Simulation summary

crystal & space group & method & remark & lowest photon energy with direct absorption coefficient α$_{dir}$ ≥ 1 μm⁻¹ [eV] & theoretical absorption onset relative to the band gap [eV] & lowest photon energy with direct absorption coefficient α$_{dir}$ ≥ 10 μm⁻¹ [eV] & α$_{direct}$ at λ = 589 nm [per μm] & ideal solar cell efficiency for a 0.5 μm thick absorber with direct absorption only [%] \\
\hline
FrPtIO$_6$ & P312, no. 149 & r2SCAN shifted to the HSE06 gap & - & 3.89 & 0.10 & 4.31 & 0.00 & 0.1 \\
TlErGeBr$_6$ & P312, no. 149 & r2SCAN+rVV10 shifted to the HSE06 gap & 4f levels left out & 4.19 & 0.23 & 4.21 & 0.00 & 0.0 \\
KBa$_3$TaO$_6$ & R$\bar{3}$c, no. 167 & r2SCAN shifted to the HSE06 gap & - & 5.15 & 0.12 & 5.42 & 0.00 & 0.0 \\
Li$_2$GdHoF$_8$ & I$\bar{4}$, no. 82 & r2SCAN shifted to the HSE06 gap & 4f levels left out & 10.15 & 0.05 & 11.70 & 0.00 & 0.0 \\
CaIn2As2O7 & R32 & r2SCAN shifted to the HSE06 gap & - & 4.34 & 0.16 & 4.51 & 0.00 & 0.0 \\
SnGe4O9 & C2 & r2SCAN shifted to the HSE06 gap & - & 4.79 & 0.12 & 4.85 & 0.00 & 0.0 \\
Cs$_6$CaS$_4$ & P6$_3$mc, no. 186 & r2SCAN+rVV10 shifted to the HSE06 gap & - & 3.41 & 0.47 & 3.95 & 0.00 & 1.5 \\
Rb2Ge4O7 & P-3m1 & r2SCAN shifted to the HSE06 gap & - & 4.65 & 0.20 & 4.76 & 0.00 & 0.0 \\
Y$_6$NpO$_{12}$ & R$\bar{3}$, no. 148 & r2SCAN shifted to the HSE06 gap & - & 4.44 & 0.53 & 4.85 & 0.00 & 0.0 \\
HgV$_2$O$_6$ & Pbca, no. 61 & r2SCAN shifted to the HSE06 gap & - & 3.45 & 0.06 & 3.77 & 0.00 & 1.5 \\
Rb$_3$LaCe$_2$S$_6$ & C2/m, no. 12 & r2SCAN+rVV10 shifted to the HSE06 gap & - & 3.05 & 0.06 & 5.39 & 0.00 & 3.3 \\
Sc$_2$WO$_6$ & P4$_2$/mnm, no. 136 & r2SCAN shifted to the HSE06 gap & - & 4.41 & 0.46 & 4.51 & 0.00 & 0.0 \\
Cs$_2$BaIn$_2$Br$_6$ & C2/m, no. 12 & r2SCAN+rVV10 shifted to the HSE06 gap & - & 3.25 & 0.00 & 3.42 & 0.00 & 2.5 \\
Cs$_2$YP$_2$S$_7$ & C2, no. 5 & r2SCAN+rVV10 shifted to the HSE06 gap & - & 3.61 & 0.31 & 4.42 & 0.00 & 1.1 \\
Li$_3$BS$_3$ & Pnma, no. 62 & r2SCAN shifted to the HSE06 gap & - & 4.53 & 0.40 & 4.94 & 0.00 & 0.0 \\
K$_2$Pu(BO$_3$)$_2$ & R$\bar{3}$m, no. 166 & r2SCAN shifted to the HSE06 gap & - & 3.29 & 0.52 & 5.42 & 0.00 & 2.1 \\
ordered LaI$_{2.5}$Cl$_{0.5}$ & Pm, no. 6 & r2SCAN+rVV10 shifted to the HSE06 gap & - & 3.50 & 0.22 & 3.72 & 0.00 & 1.3 \\
C$_{14}$H$_{19}$NO$_3$ & P2$_1$, no. 4 & r2SCAN+rVV10 shifted to the HSE06 gap & - & 5.62 & 0.02 & 5.62 & 0.00 & 0.0 \\
GdAuO$_3$ & Pbcm, no. 57 & r2SCAN shifted to the HSE06 gap & - & 3.76 & 0.09 & 4.16 & 0.00 & 0.4 \\
Rb$_2$S$_2$O$_3$·H$_2$O & C2/m, no. 12 & r2SCAN shifted to the HSE06 gap & - & 5.04 & 0.23 & 5.67 & 0.00 & 0.0 \\
CsRu(NH3)6(ClO4)2Cl2 & R-3 & r2SCAN+rVV10 shifted to the HSE06 gap & - & 4.55 & 1.78 & 7.97 & 0.00 & 0.1 \\
Zn$_2$TeO$_5$ & C2/c, no. 15 & r2SCAN shifted to the HSE06 gap & - & 3.74 & 0.63 & 4.53 & 0.00 & 0.6 \\
CaHfBr6 & P-31m & r2SCAN+rVV10 shifted to the HSE06 gap & - & 3.97 & 0.23 & 4.49 & 0.00 & 0.0 \\
MoB$_2$O$_6$ & C2, no. 5 & r2SCAN shifted to the HSE06 gap & - & 4.31 & 0.12 & 4.53 & 0.00 & 0.0 \\